First-principles data

At the DFT-r2SCAN level, MgYSi2 (space group Pnma, #62) shows a unscreened plasma energy of free electrons of 3.03 eV, a least unscreened plasma energy over polarisations of 1.94 eV, a lowest plasmon of 15.15 eV, a sunlight absorbed by an opaque piece of 46 %, a daylight through a 10 nm film of 24 % and a width of hyperbolic range of 0.00 eV. According to DFT-r2SCAN, Pt9Y2La (space group R-3m, #166) has a unscreened plasma energy of free electrons of 3.13 eV, a least unscreened plasma energy over polarisations of 2.60 eV, a plasmonic quality −ε1/ε2 at 633 nm of 0.10, a sunlight absorbed by an opaque piece of 37 %, a daylight through a 10 nm film of 17 % and a width of hyperbolic range of 0.00 eV.